Task: estimate the PBEsol result for GdScO2 (R-3m) (at 12 GPa).
Answer: unit cell dimension a 3.466 angstrom, c 17.93 angstrom, crystallographic density D_x 6.253 g/cm3, average nearest-neighbor distance ⟨d_NN⟩ 2.027 angstrom, d_min(Gd–first shell) 2.254 angstrom and longest Gd bond length in the first coordination shell 2.254 angstrom

Q: What does TPSS give for TiAs (P-6m2) (-1% biaxial strain in the (0001) plane)?
A: The D(E) averaged from about 0.2 eV below to about 0.2 eV above E_F is 0.604 states/eV per atom, the mean Fermi speed is 2.841 10⁵ m/s, the degree of spin polarisation around E_F is -14.32 %, the largest atomic spin magnetic moment is 0.560 μ_B, the energy relative to the unstrained structure is 2.252 meV/atom and the mean in-plane stress σ_∥ (positive = tensile) is -1.661 GPa.

Task: estimate the LDA result for PdAu4Sn (C2/m) (+0.75% biaxial strain in the (010) plane).
Answer: D(E) averaged from about 0.2 eV below to about 0.2 eV above E_F 0.343 states/eV per atom

Q: What does BEEF-vdW give for C3 N1 Ru4 Ti4 (I4mm)?
A: The cell volume per atom is 11.6 Å³/atom.

Task: estimate the HISS result for Al2 As1 In4 Sb5 (P3m1) (under biaxial strain of +2% in the (0001) plane).
Answer: calculated direct band gap 0.518 eV, energy relative to the unstrained structure 9.141 meV/atom and mean in-plane stress σ_∥ (positive = tensile) 2.270 GPa

Task: estimate the PBEsol result for N4 Ta3 W3 (P4mm) (remark: without LO-TO splitting).
Answer: highest phonon wavenumber at q = 0 (without LO–TO splitting) 610 1/cm

Task: estimate the PBEsol result for Ba1 O6 Pb1 Ti2 (Pmm2).
Answer: cell volume per atom 12.6 Å³/atom

Task: estimate the r2SCAN result for Ga3 In1 N4 (Amm2).
Answer: crystallographic density D_x 6.365 g/cm3, average nearest-neighbor distance ⟨d_NN⟩ 1.969 angstrom, unit cell dimension a 3.264 angstrom, lattice parameter b 6.548 angstrom, c 9.278 angstrom and average of the 4 shortest interatomic distances from the N site 2.006 angstrom